With HSE06 on r²SCAN geometries, we obtain for an O atom (bonded to 2 In and 1 Ga; 3.40 Å from the defect) at an O vacancy (charge 0; the missing O was bonded to 2 In and 2 Zn; nearest metals Zn at 1.7 Å, In at 1.7 Å, In at 2.3 Å, Zn at 3.0 Å and Ga at 3.5 Å) in non-crystalline In–Ga–Zn oxide with [In]:[Ga]:[Zn] = 1:1:2 (remark: such values missed their lab check; a learned potential made the glass; the structure isn't a minimum in HSE06) a quadrupole coupling C_Q of ¹⁷O of 3.50 MHz.
With r²SCAN+rVV10, we obtain for isopropoxodimethylaluminium adsorbed on a full inhibitor layer of (dimethylamino)trimethylsilane (bound by SiMe3(NMe2) + H* → SiC3H9* + C2H7N; 2.8 per nm²), less one molecule per cell, on amorphous SiO2 with 4.1 OH per 100 Å² of surface (supercell area of 1.45 nm²) (remark: not checked against measurements; one patch of a glass that a learned potential made; the slab has a lower form) a molecular adsorption energy (negative if bound) of -1.11 eV.
With scalar-relativistic r²SCAN, we obtain for an isolated neutral W–Pb atom pair (lowest state found, E_int/V_nn, with V_nn the nuclear repulsion energy) (remark: not checked against measurements) a screening function (0.45 Å apart) of 0.0411, a screening function (0.5 Å apart) of 0.0317, a screening function (0.6 Å apart) of 0.0196, a screening function (0.7 Å apart) of 0.0128, a screening function (0.8 Å apart) of 0.00849 and a screening function (0.9 Å apart) of 0.00577.
Calculations on the etch step *AlCl + *Cl → AlCl2(g) (the Al is an adatom, and takes Cl from the terrace) on NiAl(110) surface carrying 6.5 Cl atoms per nm² on its terrace (cell area 0.92 nm²) with transition-state theory on rev-vdW-DF2//r²SCAN+rVV10 (remark: not checked against measurements; the products lie above the transition state) yield a log10 of the rate constant of crossing the barrier in s⁻¹ (25 °C) of 11.3, a log10 of the rate constant of crossing the barrier in s⁻¹ (250 °C) of 11.8 and a log10 of the rate constant of crossing the barrier in s⁻¹ (600 °C) of 12.1.
With PBEsol with a finer k-mesh on r²SCAN+rVV10 geometries, we obtain for a shorted capacitor of tetragonal (P4mm) PbTiO3 (001) between TiN(001) electrodes (16 cation planes thick, ending in TiO2 below and PbO above, rock-salt TiN strained to fit the film, abrupt single-domain model, polarized toward the top interface) (remark: the same calculation in HSE06 missed its lab check; the electrode is strained by up to 8.1%; sensitive to the k-mesh; carriers spilled into the film in r2SCAN+rVV10, so barriers and fields reflect a pinned band edge, not the interface) an electron barrier (interface that the polarization points away from) of 0.02 eV, an electron barrier (interface that the polarization points toward) of -0.23 eV, a hole barrier (interface that the polarization points away from) of 1.66 eV and a hole barrier (interface that the polarization points toward) of 1.91 eV.
Calculations on Cu–F bond scission of CuF* to Cu* + F* over Cu(111) with rev-vdW-DF2 yield a Cu-F distance in the transition state (breaking bond) of 2.37 Å, a magnitude of the transition state's imaginary frequency (rigid slab) of 70 cm-1, a net Bader charge on the adsorbate in the transition state of -0.53 e and a zero-point correction to the forward barrier of -0.02 eV.
With RPA@r²SCAN on r²SCAN+rVV10 geometries, we obtain for ZnO in the wurtzite structure ((0001)-oriented film at -1% epitaxial strain, biaxial, uniform switching through the hexagonal layered (h-BN-type) phase) (remark: not checked against measurements) a switching barrier of 342.1 meV per formula unit.
Calculations on fluorine interstitial (F_i) in a-In-Ga-Zn-O with In:Ga:Zn = 3:1:1 (at a site where it rests at charge -1 as a fluoride ion, with F bonded to Zn at 2.13 Å, In at 2.21 Å, Ga at 2.24 Å, Fermi level at the conduction band minimum, against ½F2) with HSE06 (relaxed in HSE06) (remark: a learned potential made the glass; not checked against measurements; one site in one model) yield a formation energy (charge -1) of -2.89 eV.
With r²SCAN+rVV10, we obtain for the band of the Ru-C stretch of CH bonded to two C and Ru (the higher in wavenumber of 2 such; one mode per cell) at the reacting site after the step Si-H* + RuCp2 → Si-Ru(C5H5)* + CpH on hydrogen-terminated silicon (100)-(2×1) with one hydrogen atom at each end of every dimer (simulation cell of 1.2 nm²) (remark: not checked against measurements; this method's intensities are noisy on Si and Ge, and weak ones by twofold or more; the product may have lower forms) an infrared intensity (per cell, field normal to the surface) of 0.0 km/mol.
With optB88-vdW//rev-vdW-DF2, we obtain for dissociation of adsorbed CH3Cl into CH3* and Cl* on Si-terminated CoSi2(111) (remark: the same calculation in rev-vdW-DF2 missed its lab check) an activation barrier from the adsorbed reactant of 1.00 eV and an energy of the transition state relative to the gas-phase reactant of 0.66 eV.
With ωB97X-D3(BJ), we obtain for the gas-phase protolysis Pt(MeCp)(CH3)3 + N2H4 → Pt(NH2NH)(CH3)3 + MeCpH (MeCpH: 1-methylcyclopentadiene) a Pt-C distance (reacting bond in the first reactant) of 2.31 Å, a Pt-C Mayer bond order (reacting bond in the first reactant) of 1.36, a Hirshfeld charge on the Pt in the first reactant of 0.49 e, a H-N distance (reacting bond in the second reactant) of 1.02 Å and a H-N Mayer bond order (reacting bond in the second reactant) of 0.99.
With r2SCAN, we obtain for an O atom (bonded to 1 In and 2 Zn; 1.58 Å from the defect) at interstitial H (charge -1; as a hydroxyl; nearest metals Ga at 2.4 Å, Zn at 2.5 Å, In at 2.5 Å, Zn at 3.0 Å and In at 3.0 Å) in low-density a-InGaZnO4 model with ρ = 4.75 g·cm⁻³ (remark: such values missed their lab check; a learned potential made the glass; it may ionize in a larger cell; metals trap two of the electrons, and in HSE06 such forms are almost never as stable as charge +1) a quadrupole coupling C_Q of ¹⁷O of 3.73 MHz and a field-gradient asymmetry η of 0.55.